DFT results

Formula & System & Theory & Remark & Average adatom–adatom binding energy per atom of the cluster, isolated-adatom reference (positive = attractive) [eV] & Energy required to detach a single atom from the cluster onto the bare surface as an isolated adatom [eV] & Formation energy per atom relative to the bulk metal [eV] & per-atom atomization energy of the supported cluster, to free atoms and the bare surface [eV] \\
\hline
3-atom Zn cluster on Si(100)-(2×1):H with one H on each dimer atom & most stable configuration found, no reaction with the surface & GGA-PBEsol & the same calculation in r2SCAN+rVV10 missed its lab check & 0.19 & 0.34 & 1.02 & 0.56 \\